MgZn6S7 (space group R3m) by PBEsol -> optical transition energy (median) 6.191 eV